First-principles data

Calculations on manganese vanadium oxide (Mn$_3$V$_2$O$_8$) (space group Cmce) with r2SCAN+U yield a Δa/a (%) per 1% ΔV/V of 0.40, a per cent change in b-axis length for a unit-cell volume change of 1 per cent of 0.29 and a percent c-axis strain at 1% volumetric strain of 0.31.

With r²SCAN, we obtain for zirconium iron silicide (Zr$_2$Fe$_3$Si) (space group P6$_3$/mmc) a Δa/a (%) per 1% ΔV/V of 0.31 and a percent c-axis strain at 1% volumetric strain of 0.38.

With r²SCAN, we obtain for ZnSiF$_6$ (space group R$\bar{3}$) a Δa/a (%) per 1% ΔV/V of 0.51 and a percent c-axis strain at 1% volumetric strain of -0.01.

With r²SCAN, we obtain for In6TeO12 (space group R-3) a Δa/a (%) per 1% ΔV/V of 0.34 and a percent c-axis strain at 1% volumetric strain of 0.32.

Calculations on thorium ruthenium silicide (ThRu$_2$Si$_2$) (space group I4/mmm) with r²SCAN yield a Δa/a (%) per 1% ΔV/V of 0.27 and a percent c-axis strain at 1% volumetric strain of 0.45.

With r²SCAN, we obtain for hexagonal Laves phase ZrAl$_2$ a Δa/a (%) per 1% ΔV/V of 0.32 and a percent c-axis strain at 1% volumetric strain of 0.35.

Calculations on YGa$_2$ intermetallic (space group P6/mmm) with r²SCAN yield a Δa/a (%) per 1% ΔV/V of 0.26 and a percent c-axis strain at 1% volumetric strain of 0.49.

Calculations on BiMnSbO$_6$ (space group P$\bar{3}$1c) with r2SCAN+U yield a Δa/a (%) per 1% ΔV/V of 0.22 and a percent c-axis strain at 1% volumetric strain of 0.57.